First-principles data

| compound | theory | remark | result |
|---|---|---|---|
| Al₀.₁₂₅Ga₀.₈₇₅As₀.₄₃₇₅Sb₀.₅₆₂₅–Al₀.₈₇₅Ga₀.₁₂₅As₀.₄₃₇₅Sb₀.₅₆₂₅ heterointerface, (001) orientation, at the in-plane lattice constant of InP | HSE06 with spin–orbit coupling | - | E_c(second layer) - E_c(first layer) 0.296 eV; E_v(first layer) - E_v(second layer) 0.323 eV; computed band gap of the first layer 0.861 eV; computed band gap of the second layer 1.481 eV |
| GaN–a-Ti₀.₇Zn₀.₃O₁.₂₄N₀.₃₁ interface | r2SCAN with hybrid band edges | a learned potential made the glass; this method failed a lab check: barrier for electrons | CBO (insulator relative to the semiconductor) 0.516 eV |